First-principles data

Formula & Symmetry & Method & 450 nm reflectance [%] & 550 nm reflectance [%] & 633 nm reflectance [%] & 650 nm reflectance [%] \\
\hline
Y₂PtZn & Amm2 & r2SCAN & 43 & 57 & 63 & 64 \\
Nb₃Ru₃Ir₂ & Pmmm & r2SCAN & 63 & 59 & 59 & 59 \\